formula  symmetry  case  functional  result
CuTeSe(001) surface  P2_13, #198  d_slab = 12.6 Å  DFT-LDA  work function 5.06 eV
Sc10Ge3Te3  P-62m, #189  neutral vacancy on the Sc sublattice (next to 2 Ge, 10 Sc and 3 Te), 32-atom supercell, referenced to the pure elements  SevenNet-0 (machine-learned potential)  formation energy 0.88 eV
SnTi3  Pm-3m, #221  -  GGA-PBEsol  density of states within about 0.4 eV of the Fermi level 1.469 states/eV per atom
MgAg14Al  Amm2  neutral H interstitial, 32-atom cell  GGA-PBEsol  largest shift of a host atom 0.044 Å